Simulation summary

the aqueous cleavage of the Si-Si bond of SiF3-SiH3 (a cluster model of silicon) by HF, 3 further explicit waters, etchant at 1 mol/L, an alternative to the lowest path found, associative path by LC-ωPBE-D3(BJ)/SMD//B3LYP-D4 (remark: this method missed its lab check) -> ΔG‡ at 25 °C (maximum rise in G from the reactants or any prior minimum) 121.9 kJ/mol
Ge–H cleavage of GeH3-H by F⁻ (in water), extra explicit H2O: 3, etchant: 1 mol/L, pathway: direct, no adduct by LC-ωPBE-D3(BJ)/SMD//B3LYP-D4 (remark: this method missed its lab check; ωB97M-V's barriers for Ge and SiGe are far above those from measured etch rates) -> ΔG‡ at 25 °C (maximum rise in G from the reactants or any prior minimum) 174.8 kJ/mol, decadic logarithm of the Eyring–Polanyi rate per bond in s⁻¹ at 25 °C with etchant at 1 mol dm⁻³ -17.8
aqueous oxidation of the Si-H bond of Si(SiH3)(CH3)(OH)-H (a cluster model of silicon with carbon) by H2O2, explicit solvation by 3 further H2O, 1 mol/L etchant, a pathway other than the lowest identified, oxidation proceeding in one step by PBE0-D3(BJ)/SMD//B3LYP-D4 (remark: this method missed its lab check) -> ΔG‡ at 25 °C (maximum rise in G from the reactants or any prior minimum) 126.3 kJ/mol
aqueous-phase Si-C bond scission by acidic hydrolysis (H3O⁺) in the SiF3-CH2SiH3 cluster model of SiC or SiCO, 3 extra explicit H2O, [etchant] = 1 M, associative alternative to the lowest pathway found by ωB97M-V/SMD//B3LYP-D4 (remark: this method missed its lab check; probably too high, as the hydronium must stay beside the bond) -> ΔG‡ at 25 °C (maximum rise in G from the reactants or any prior minimum) 186.2 kJ/mol